Simulation summary

[rev-vdW-DF2] GeSb2STe3, sheet, double layer, interlayer rotation 180°, Te–Te eclipsed across the interface: computed energy gap = 0.00 eV
[DFT-PBEsol] monoclinic Ni2Pt2GeSi3 [Pm, monoclinic], superlattice period 2 + 2: computed energy gap = 0.00 eV
[DFT-HSE06] Sb2SeTe2, sheet, two layers, turned 180°, Se over Sb: computed energy gap = 0.61 eV
[r²SCAN+D3(BJ)] Bi2Te2S, sheet, bilayer, parallel stacking, Te over Te: computed energy gap = 1.06 eV
[HSE06@PBE] lead bromide, sheet: computed energy gap = 3.66 eV
[DFT-PBE] In3NPSb [P3m1]: computed energy gap = 0.00 eV
[HSE06@PBE] trigonal WMoS2Te2 [P3m1, trigonal]: computed energy gap = 0.90 eV
[GW (G₀W₀@LDA)] zinc blende gallium phosphide [F-43m, cubic]: computed energy gap = 2.26 eV [lab value: band gap = 2.2 eV (zincblende, 300 K)]